Simulation summary

Q: What does DD-PBE0 on HSE06 geometries give for Mg substituting for Ga complexed with Zn substituting for Ga (MgGa–ZnGa) in wurtzite GaN (charge 0, spin 1, about Cs symmetry, nucleus: Ga with 4 N at 1.91 to 1.96 Å, 3.88 Å from the atom with the most spin, mean of 2 alike) (remark: probably depends on the cell's size)?
A: The ⁶⁹Ga quadrupole coupling constant is -10.8 MHz and the Voronoi atomic spin population ρ is -0.001 electrons.

Q: What does HSE06 hybrid DFT give for Mg substituting for Ga complexed with S substituting for O (MgGa–SO) in beta-Ga$_{2}$O$_{3}$ (charge 0, spin 1/2, on the O site with 3 Ga at a mean 1.91 Å and the Ga site with 6 O at a mean 2.00 Å, about C1 symmetry, nucleus: Ga with 3 O at 1.81 to 1.83 Å and 1 S at 2.21 Å, 2.21 Å from the atom with the most spin) (remark: this charge is never the stable one)?
A: The ⁶⁹Ga quadrupole coupling constant is 24.3 MHz, the η$_{EFG}$ is 0.53, the Voronoi atomic spin population ρ is 0.002 electrons, the s contribution to the site's PAW-sphere spin magnetisation is -0.003 electrons, the p-orbital spin population in the atom's PAW sphere is -0.005 electrons and the integrated d spin density inside the atomic PAW sphere is 0.003 electrons.

Task: estimate the HSE06 hybrid DFT result for Ga substituting for Al complexed with an interstitial Cu atom (Ga$_{Al}$–Cu$_{i}$) in alpha-Al$_{2}$O$_{3}$ (space group R$\bar{3}$c) (charge 0, spin 1/2, about C3 symmetry, nucleus: Ga with 3 O at 1.91 to 1.92 Å and 1 Cu at 2.10 Å, part of the defect and with the most spin) (remark: this charge is never the stable one).
Answer: ⁶⁹Ga quadrupole coupling constant -51.7 MHz, η$_{EFG}$ 0.00, Voronoi atomic spin population ρ 0.337 electrons, s contribution to the site's PAW-sphere spin magnetisation 0.279 electrons, p-orbital spin population in the atom's PAW sphere 0.088 electrons and integrated d spin density inside the atomic PAW sphere -0.003 electrons

Task: estimate the PBEsol on HSE06 geometries result for Sn substituting for Ga complexed with antisite Zn on the Ga sublattice (SnGa–ZnGa) in InGaZnO$_{4}$ (space group P2/m) (Ga and Zn ordered in rows, charge +1, spin 1/2, about C1 symmetry, nucleus: Ga with 5 O at 1.85 to 2.15 Å, 1.94 Å from the atom with the most spin).
Answer: ⁶⁹Ga quadrupole coupling constant 12.3 MHz and Voronoi atomic spin population ρ -0.005 electrons